Crystal, System, Functional, Remark, Result
α-cristobalite SiO2(101) with 4.9 F per nm², "C atom (in C9H17N2Zr; bonded to 3 H and N; one of 4 alike) of reacted ZrCp(NMe2)3 (split into C9H17FN2Zr (with F from the slab, with no bond to the surface) and C2H6N (on Si)), coverage 0.61 per nm²", PBEsol ΔSCF on r²SCAN+rVV10 geometries, "its lab check passed, but had no case like this; other products may be lower", "C 1s binding energy (referenced to the vacuum level of the adsorbate-free surface, calibrated to one measured line) 291.21 eV"
amorphous Al2O3 with 7.2 OH per nm², "C atom (bonded to 3 H and Hf) of intact adsorbed Hf(MeCp)2Me(OMe), coverage 0.45 per nm²", HSE06 ΔSCF on r²SCAN+rVV10 geometries, "its lab check passed, but had no case like this; one small patch, and a learned potential made the glass; the surface is metastable, as it has a lower form; a bond of the surface opens", "C 1s binding energy (referenced to the vacuum level of the adsorbate-free surface, calibrated to one measured line) 287.75 eV"
amorphous HfO₂ surface at a coverage of 6.7 F atoms per nm², "C atom (bonded to 3 H and C; 0.6 Å above the adsorbate-free surface's top heavy atom; one of 2 alike) of intact adsorbed AlEt3, coverage 0.84 per nm²", HSE06 ΔSCF on r²SCAN+rVV10 geometries, "its lab check passed, but had no case like this; one small patch, and a learned potential made the glass; the surface is metastable, as it has a lower form", "C 1s binding energy (referenced to the vacuum level of the adsorbate-free surface, calibrated to one measured line) 289.88 eV"
bare β-Si3N4(0001), "C atom (in C8H12Pt; bonded to 3 H and Pt; C-Pt 2.00 Å) of reacted Pt(MeCp)Me3 (split into C9H15Pt (on N and Si) and H (on N)), coverage 0.67 per nm²", PBEsol ΔSCF on r²SCAN+rVV10 geometries, "its lab check passed, but had no case like this; the surface is metastable, as it has a lower form; other products may be lower", "C 1s binding energy (referenced to the vacuum level of the adsorbate-free surface, calibrated to one measured line) 290.43 eV"
bare Ir(111), "C atom (in C2H6N; bonded to 3 H and N; one of 2 alike) of the adsorbed product of the step Ta(NMe2)5 → Ta(NMe2)4* + NMe2*, coverage 0.98 per nm²", r²SCAN ΔSCF on r²SCAN+rVV10 geometries, "its lab check passed, but had no case like this; the product may have lower forms", C 1s core-level binding energy relative to EF (calibrated against one experimental peak) 284.91 eV
"clean Si(111) 2×2, adatom/rest-atom reconstructed", "C atom (bonded to 3 H and C) of intact adsorbed EtSH, coverage 0.65 per nm²", PBEsol ΔSCF on r²SCAN+rVV10 geometries, "its lab check passed, but had no case like this; the real surface's full reconstruction is left out; at best metastable, as a reacted form is lower", "C 1s binding energy (referenced to the vacuum level of the adsorbate-free surface, calibrated to one measured line) 290.44 eV"
"hydroxylated monoclinic ZrO2(001), with 7.5 bridging OH per nm²", "C atom (in C6H16HfN2; bonded to 2 H, N and C; one of 2 alike) of the adsorbed product of the step O-H* + O-Hf(NEtMe)3* → (O)2Hf(NEtMe)2* + HNEtMe (earlier: Hf(NEtMe)4 binds at O-H and loses NEtMe as HNEtMe), coverage 0.93 per nm²", PBEsol ΔSCF on r²SCAN+rVV10 geometries, "its lab check passed, but had no case like this; the product may have lower forms", "C 1s binding energy (referenced to the vacuum level of the adsorbate-free surface, calibrated to one measured line) 290.31 eV"